Calculated properties

Within vdW-DF2, HgCdSe2 in R3m, No. 160 is found to have a formation energy per atom of -0.31 eV/atom. Ag3CeBi2 in P-3m1 was studied in PET-OMat-S (machine-learned potential), where its formation energy per atom equals -0.19 eV/atom. Within DFT-LDA, BaLaAu2As2 in P-3m1, No. 164 is found to have a formation energy per atom of -0.98 eV/atom. Within GGA-PBEsol, RbScTe2 in R-3m, No. 166 is found to have a formation energy per atom of -1.24 eV/atom. Within r2SCAN+SOC, BaPdHgGa in R3m, No. 160 is found to have a formation energy per atom of -0.58 eV/atom. K2ScH5 in P4/mmm was studied in DFT-LDA, where its formation energy per atom equals -0.32 eV/atom. Pd2AgAu in P2/m, No. 10 was studied in DFT-LDA, where its formation energy per atom equals -0.07 eV/atom. Within WC, Lu4CS3 in I4/mmm, No. 139 (remark: doubtful: it includes the strain energy of another functional's geometry) is found to have a formation energy per atom of -1.77 eV/atom.